Task: estimate the HSE06 result for the Hf₂FeIn (110) surface [P4/mmm] (film thickness 10.7 Å).
Answer: E_vac − EF 4.25 eV

Task: estimate the HSE06 result for a neutral Sn vacancy (next to 4 Si) in Sn3GeSi2 [I-4m2] (30-atom cell, from the pure elements) (remark: doubtful: it includes the strain energy of another functional's geometry).
Answer: formation enthalpy 2.76 eV

Q: What does r2SCAN give for the Ag₂H₂F₅ (100) surface [Immm] (film thickness 3.5 Å)?
A: The separation of the film's two opposite outermost atomic planes is 4.698 Å and the shortest interatomic distance is 0.955 Å.

Task: estimate the PBEsol result for the MnAu₂Sn₆ (110) surface [Immm] (film thickness 11.1 Å).
Answer: electronic density of states near the Fermi level (within about 0.2 eV) 0.498 states/eV per atom, near-EF spin polarization -11.89 % and max. atomic spin moment ms 3.052 μ_B

Task: estimate the SevenNet-0 (machine-learned potential) result for In_Pd (q = 0) (next to 6 Au, 2 In and 4 Pd) in Pd₆Au₅In [Immm] (relative to the pure elements, supercell of 36 atoms).
Answer: formation enthalpy -0.30 eV

Q: What does HSEsol give for As_Pd in face-centered cubic palladium (1 in every 27 substituted)?
A: The electronic density of states near the Fermi level (within about 0.4 eV) is 1.145 states/eV per atom.

Task: estimate the r2SCAN result for AmCl3 [P63/m].
Answer: max. atomic spin moment ms 5.874 μ_B

Task: estimate the PET-MAD-S 1.6+D3(BJ) (machine-learned potential) result for I_Se in tetradymite-type Bi₂Te₂Se (1 in every 7 substituted).
Answer: substitutional energy 0.13 eV

Q: What does PBEsol give for PdPt₆ [C2/m]?
A: The electronic density of states near the Fermi level (within about 0.4 eV) is 1.528 states/eV per atom.

Q: What does PBEsol give for a neutral In vacancy in a sheet of InGa3Se4 (32-atom cell, from the pure elements)?
A: The formation enthalpy is 2.31 eV.

Q: What does PET-MAD-S 1.6 (machine-learned potential) give for the (110) surface of Sc4WRu5 [P4/mmm] (8.9 Å film)?
A: The surface energy γ is 2.29 J/m2.

Task: estimate the r2SCAN result for a sheet of InGeTe3 [P-31m] (4 layers) (remark: doubtful).
Answer: electron effective mass 0.46 m_e